| Crystal | Space group | Case | Theory | Bulk modulus [GPa] |
|---|---|---|---|---|
| Ni5Co2Mn | Cmmm | - | MEAM (force field) | 189 |
| Ca3SeTe2 | P-3m1 | fixed Ca3STe2 cell | GGA-PBEsol | 51 |
| Nb4Au3 | P6/mmm | - | GGA-PBEsol | 201 |
| TlGaF6 | R-3 | - | r²SCAN | 35 |
| InCaBr3 | R3m | fixed CaInCl3 cell | HSE | 34 |
| AgRaSCl | P4/nmm | - | PET-MAD-S 1.6 (machine-learned potential) | 42 |
| Al4AuCo3 | P3m1 | - | r2SCAN+rVV10 | 134 |
| CdIr7 | Fm-3m | fixed Ir7Ga cell | GGA-PBEsol | 391 |